Calculated properties

| Formula | Case | Functional | Remark | Result |
|---|---|---|---|---|
| non-crystalline In–Ga–Zn oxide with [In]:[Ga]:[Zn] = 2:1:1 | O atom (bonded to 3 In and 1 Zn; 3.43 Å from the defect) at an O vacancy holding one H (charge +1; as H on metal; the missing O was bonded to 1 In and 2 Ga; nearest metals Ga at 1.7 Å, Ga at 2.2 Å, In at 2.3 Å, In at 3.0 Å and Zn at 3.4 Å) | LAK on r2SCAN geometries | such values missed their lab check; a learned potential made the glass | ¹⁷O NMR quadrupolar coupling parameter C_Q 2.01 MHz |
| amorphous indium gallium oxide with an atomic In:Ga ratio of 1:2 | O atom (bonded to 2 In and 2 Ga at 1.86 to 2.55 Å), defect-free, melt-quenched sample 8 | HSE06 on r2SCAN geometries | such values missed their lab check; a learned potential made the glass | ¹⁷O NMR quadrupolar coupling parameter C_Q 4.20 MHz |
| amorphous indium gallium oxide with an atomic In:Ga ratio of 2:1 | O atom (bonded to 3 In; 3.50 Å from the defect) at interstitial H (charge +1; as a hydroxyl; nearest metals In at 2.3 Å, Ga at 2.4 Å, Ga at 2.7 Å, In at 3.0 Å and In at 3.2 Å) | LAK on r2SCAN geometries | such values missed their lab check; a learned potential made the glass | ¹⁷O NMR quadrupolar coupling parameter C_Q 5.10 MHz |
| amorphous indium gallium oxide with an atomic In:Ga ratio of 1:5 | O atom (bonded to 3 Ga; 2.63 Å from the defect) at interstitial H (charge -1; as H on metal; nearest metals Ga at 1.6 Å, Ga at 2.1 Å, In at 2.9 Å, Ga at 3.0 Å and Ga at 3.0 Å) | LAK on r2SCAN geometries | such values missed their lab check; a learned potential made the glass; usually not the lowest form at this charge | ¹⁷O NMR quadrupolar coupling parameter C_Q 5.41 MHz |
| amorphous gallium zinc oxide with an atomic Ga:Zn ratio of 2:1 | O atom (bonded to 2 Ga and 1 Zn; 3.70 Å from the defect) at interstitial H (charge -1; as a hydroxyl; nearest metals Ga at 2.2 Å, Ga at 2.2 Å, Zn at 2.4 Å, Ga at 2.9 Å and Ga at 3.1 Å) | DFT (r2SCAN) | such values missed their lab check; a learned potential made the glass; metals trap two of the electrons | ¹⁷O NMR quadrupolar coupling parameter C_Q 5.18 MHz; electric field gradient asymmetry parameter 0.48 |
| non-crystalline In–Ga–Zn oxide with [In]:[Ga]:[Zn] = 1:2:1 | O atom (bonded to 1 In and 2 Ga; 3.04 Å from the defect) at interstitial H (charge -1; as H on metal; nearest metals Ga at 1.7 Å, In at 2.1 Å, Zn at 3.5 Å, Ga at 3.6 Å and Ga at 3.8 Å) | LAK on r2SCAN geometries | such values missed their lab check; a learned potential made the glass; usually not the lowest form at this charge; includes a lasting rearrangement of the glass | ¹⁷O NMR quadrupolar coupling parameter C_Q -3.50 MHz |
| non-crystalline In–Ga–Zn oxide with [In]:[Ga]:[Zn] = 1:1:4 | O atom (bonded to 1 In and 3 Zn; 3.17 Å from the defect) at an O vacancy holding one H (charge -1; as H on metal; the missing O was bonded to 1 In and 2 Zn; nearest metals Zn at 1.6 Å, Zn at 1.8 Å, In at 1.8 Å, Zn at 2.8 Å and In at 2.9 Å) | LAK on r2SCAN geometries | such values missed their lab check; a learned potential made the glass; metals trap two of the electrons, and in HSE06 such forms are almost never as stable as charge +1 | ¹⁷O NMR quadrupolar coupling parameter C_Q -1.55 MHz |
| non-crystalline In–Ga–Zn oxide with [In]:[Ga]:[Zn] = 2:3:1 | O atom (bonded to 2 Ga and 2 Zn; 2.85 Å from the defect) at interstitial H (charge -1; as a hydroxyl; nearest metals Zn at 2.4 Å, Ga at 2.6 Å, In at 2.7 Å, In at 2.8 Å and Ga at 3.0 Å) | LAK on r2SCAN geometries | such values missed their lab check; a learned potential made the glass; it may ionize in a larger cell; metals trap two of the electrons, and in HSE06 such forms are almost never as stable as charge +1 | ¹⁷O NMR quadrupolar coupling parameter C_Q -1.64 MHz |
| amorphous indium zinc oxide with an atomic In:Zn ratio of 5:1 | O atom (of a hydroxyl; neighbours Zn at 2.02 Å (which has 4 O), In at 2.19 Å (5 O), In at 2.35 Å (6 O); H at 0.988 Å; 0.99 Å from the defect) at two interstitial H from a split H2 (charge 0; as one H on metal and a hydroxyl; the metals nearest to either H are In at 1.8 Å, Zn at 2.3 Å, In at 2.6 Å, In at 2.8 Å and In at 3.2 Å) | DFT (r2SCAN) | such values missed their lab check; a learned potential made the glass | ¹⁷O NMR quadrupolar coupling parameter C_Q -4.33 MHz; electric field gradient asymmetry parameter 0.51 |
| non-crystalline In–Ga–Zn oxide with [In]:[Ga]:[Zn] = 2:1:3 | O atom (bonded to 1 In and 2 Zn; 2.77 Å from the defect) at an O vacancy (charge 0; the missing O was bonded to 3 In and 1 Zn; nearest metals In at 1.7 Å, Zn at 1.9 Å, In at 2.5 Å, In at 2.6 Å and In at 3.2 Å) | HSE06 on r2SCAN geometries | such values missed their lab check; a learned potential made the glass; includes a lasting rearrangement of the glass | ¹⁷O NMR quadrupolar coupling parameter C_Q 4.98 MHz |
| non-crystalline In–Ga–Zn oxide with [In]:[Ga]:[Zn] = 3:2:1 | O atom (bonded to 1 In, 1 Ga and 2 Zn; 3.32 Å from the defect) at an O vacancy holding two H (charge +2; as one H on metal and a hydroxyl; the missing O was bonded to 2 In, 1 Ga and 1 Zn; nearest metals Zn at 1.8 Å, Ga at 1.9 Å, In at 2.8 Å, In at 2.8 Å and In at 3.2 Å) | DFT (r2SCAN) | such values missed their lab check; a learned potential made the glass; the sign means little, as η is near 1 | ¹⁷O NMR quadrupolar coupling parameter C_Q -1.96 MHz; electric field gradient asymmetry parameter 0.99 |
| amorphous gallium zinc oxide with an atomic Ga:Zn ratio of 1:1 | O atom (bonded to 3 Ga and 1 Zn; 3.32 Å from the defect) at interstitial H (charge +1; as a hydroxyl; nearest metals Ga at 2.4 Å, Zn at 2.6 Å, Ga at 2.7 Å, Zn at 2.9 Å and Ga at 3.1 Å) | DFT (r2SCAN) | such values missed their lab check; a learned potential made the glass | ¹⁷O NMR quadrupolar coupling parameter C_Q 3.81 MHz; electric field gradient asymmetry parameter 0.66 |
| non-crystalline In–Ga–Zn oxide with [In]:[Ga]:[Zn] = 2:1:2 | O atom (bonded to 2 In and 1 Ga; to 1 In, 1 Ga and 2 Zn without the defect; 2.87 Å from the defect) at an O vacancy (charge +2; the missing O was bonded to 2 In, 1 Ga and 1 Zn; nearest metals Ga at 1.6 Å, Zn at 2.1 Å, In at 2.6 Å, In at 2.8 Å and Zn at 3.4 Å) | DFT (r2SCAN) | such values missed their lab check; a learned potential made the glass | ¹⁷O NMR quadrupolar coupling parameter C_Q 5.21 MHz; electric field gradient asymmetry parameter 0.77 |
| non-crystalline In–Ga–Zn oxide with [In]:[Ga]:[Zn] = 1:4:1 | O atom (bonded to 1 In, 2 Ga and 1 Zn; 3.23 Å from the defect) at an O vacancy holding one H (charge +1; as H on metal; the missing O was bonded to 3 Ga; nearest metals Ga at 1.7 Å, Ga at 1.9 Å, Ga at 2.4 Å, Ga at 3.6 Å and Ga at 3.8 Å) | HSE06 on r2SCAN geometries | such values missed their lab check; a learned potential made the glass | ¹⁷O NMR quadrupolar coupling parameter C_Q 2.95 MHz |
| amorphous indium zinc oxide with an atomic In:Zn ratio of 1:5 | O atom (bonded to 4 Zn at 1.93 to 2.00 Å), defect-free, melt-quenched sample 5 | DFT (r2SCAN) | such values missed their lab check; a learned potential made the glass | ¹⁷O NMR quadrupolar coupling parameter C_Q -1.75 MHz; electric field gradient asymmetry parameter 0.49 |
| amorphous gallium zinc oxide with an atomic Ga:Zn ratio of 5:1 | O atom (bonded to 1 Ga and 2 Zn at 1.86 to 1.93 Å), defect-free, melt-quenched sample 4 | HSE06 on r2SCAN geometries | such values missed their lab check; a learned potential made the glass | ¹⁷O NMR quadrupolar coupling parameter C_Q 5.48 MHz |
| amorphous indium gallium oxide with an atomic In:Ga ratio of 1:1 | O atom (neighbours Ga at 1.89 Å (which has 4 O), Ga at 1.93 Å (4 O), Ga at 1.97 Å (5 O); 2.45 Å from the defect) at an O vacancy holding two H (charge 0; as two H on metals; the missing O was bonded to 3 Ga; nearest metals Ga at 1.6 Å, Ga at 2.1 Å, Ga at 2.4 Å, In at 3.3 Å and Ga at 3.4 Å) | LAK on r2SCAN geometries | such values missed their lab check; a learned potential made the glass; includes a lasting rearrangement of the glass | ¹⁷O NMR quadrupolar coupling parameter C_Q 4.83 MHz; electric field gradient asymmetry parameter 0.55 |
| amorphous gallium zinc oxide with an atomic Ga:Zn ratio of 1:5 | O atom (bonded to 1 Ga and 3 Zn; to 1 Ga and 2 Zn without the defect; 2.50 Å from the defect) at an O vacancy holding two H (charge +2; as one H on metal and a hydroxyl; the missing O was bonded to 1 Ga and 3 Zn; nearest metals Ga at 1.7 Å, Zn at 2.1 Å, Zn at 2.1 Å, Zn at 2.3 Å and Zn at 3.4 Å) | DFT (r2SCAN) | such values missed their lab check; a learned potential made the glass | ¹⁷O NMR quadrupolar coupling parameter C_Q -3.35 MHz; electric field gradient asymmetry parameter 0.82 |
| a-InGaZnO$_{4}$ (cooling rate 3 K/ps) | O atom (neighbours Ga at 1.77 Å (which has 3 O), Ga at 1.83 Å (4 O), Zn at 2.08 Å (5 O); 3.12 Å from the defect) at an O vacancy (charge +2; the missing O was bonded to 1 In, 1 Ga and 1 Zn; nearest metals In at 2.1 Å, Ga at 2.4 Å, Zn at 2.7 Å, Ga at 3.6 Å and Ga at 3.7 Å) | DFT (r2SCAN) | such values missed their lab check; a learned potential made the glass; includes a lasting rearrangement of the glass | ¹⁷O NMR quadrupolar coupling parameter C_Q 5.97 MHz; electric field gradient asymmetry parameter 0.62 |
| amorphous indium zinc oxide with an atomic In:Zn ratio of 1:2 | O atom (bonded to 2 In and 2 Zn at 2.04 to 2.13 Å), defect-free, melt-quenched sample 6 | HSE06 on r2SCAN geometries | such values missed their lab check; a learned potential made the glass; the sign means little, as η is near 1 | ¹⁷O NMR quadrupolar coupling parameter C_Q -2.24 MHz |
| amorphous Ga-Zn oxide (Ga:Zn = 1:2) | O atom (bonded to 4 Zn; 2.90 Å from the defect) at an O vacancy holding one H (charge +1; as H on metal; the missing O was bonded to 1 Ga and 3 Zn; nearest metals Ga at 1.8 Å, Zn at 2.3 Å, Zn at 2.4 Å, Zn at 2.5 Å and Zn at 3.6 Å) | HSE06 on r2SCAN geometries | such values missed their lab check; a learned potential made the glass | ¹⁷O NMR quadrupolar coupling parameter C_Q -1.62 MHz |
| glassy Ga$_{2}$O$_{3}$ | O atom (bonded to 3 Ga at 1.82 to 2.16 Å), defect-free, melt-quenched sample 5 | HSE06 on r2SCAN geometries | such values missed their lab check; a learned potential made the glass | ¹⁷O NMR quadrupolar coupling parameter C_Q -5.10 MHz |
| amorphous indium gallium oxide with an atomic In:Ga ratio of 3:1 | O atom (bonded to 1 In and 2 Ga at 1.84 to 2.17 Å), defect-free, melt-quenched sample 7 | HSE06 on r2SCAN geometries | such values missed their lab check; a learned potential made the glass | ¹⁷O NMR quadrupolar coupling parameter C_Q 6.01 MHz |
| amorphous In-Zn oxide (In:Zn = 2:1) | O atom (bonded to 2 In and 2 Zn at 1.96 to 2.30 Å), defect-free, quenched sample 8 | HSE06 on r2SCAN geometries | such values missed their lab check; a learned potential made the glass | ¹⁷O NMR quadrupolar coupling parameter C_Q 1.97 MHz |